Crystal, System, Functional, Remark, Initial-state In 1s binding energy relative to the average for indium in the defect-free film [eV], "Initial-state contribution to the In 1s binding energy shift, referenced to the same atom with no defect present [eV]"
amorphous InGaZnO4 (cooled at 270 K/ps), "In atom (with a share of the trapped electrons; neighbours O at 2.10, 2.13, 2.31 and 2.34 Å; nearest metal Zn at 2.85 Å; 2.83 Å from the defect) at interstitial H (charge -1; as a hydroxyl; nearest metals Zn at 2.5 Å, Ga at 2.6 Å, Zn at 2.6 Å, Ga at 2.8 Å and In at 2.8 Å)", DFT-r2SCAN, "not checked against measurements; a learned potential made the glass; it may ionize in a larger cell; metals trap two of the electrons, and in HSE06 such forms are almost never as stable as charge +1; without the cell's charged background, about 0.2 eV higher per unit of positive charge; with the core hole its sign may differ", 0.02, 0.15